Computed values

crystal & space group & case & theory & remark & site-projected net spin of p character (PAW sphere) [electrons] \\
\hline
HfO2 & Pca21 & Si on Hf's site next to interstitial O, charge +1, spin 1/2, about C1 symmetry, nucleus: O with 4 Hf at 2.10 to 2.27 Å, 3.47 Å from the atom with the most spin & hybrid DFT (HSE06) & the electron may be partly the host's own & 0.024 \\
monoclinic ZrO2 & P21/c & C on O's site next to Ga on Zr's site, charge +2, spin 1/2, on the O site with 3 Zr at a mean 2.09 Å, about C1 symmetry, nucleus: O with 1 C at 1.34 Å and 2 Zr at 2.10 to 2.40 Å, 1.34 Å from the atom with the most spin & hybrid DFT (HSE06) & - & 0.081 \\
alpha-alumina & R-3c & substitutional iridium impurity at the aluminum site, charge -2, spin 1, about C3 symmetry, nucleus: O with 3 Al at 1.78 to 1.91 Å and 1 Ir at 2.32 Å, 2.32 Å from the atom with the most spin, mean of 3 alike & hybrid DFT (HSE06) & this charge is never the stable one & 0.053 \\